DFT results

r²SCAN predicts that an O atom (bonded to 1 In and 2 Ga; 2.63 Å from the defect) at an O vacancy (charge +2; the missing O was bonded to 2 Ga and 1 Zn; nearest metals Zn at 1.6 Å, Ga at 2.3 Å, Ga at 2.3 Å, Ga at 2.6 Å and Ga at 3.2 Å) in a-InGaZnO4 (remark: such values missed their lab check; a learned potential made the glass) has a ¹⁷O quadrupolar coupling constant C_Q of 4.70 MHz and a η (EFG) of 0.70.